Computed values

compound	space group	system	theory	remark	result
C15 ScIr2	-	neutral point defect V_Sc, 24-atom cell, Ir-rich	PBE	doubtful: it includes the strain energy of another functional's geometry	defect formation energy 2.06 eV
Zr2CN	P4/mmm	point defect O_C, 1 in 8	r²SCAN	doubtful	energy of substitution -3.54 eV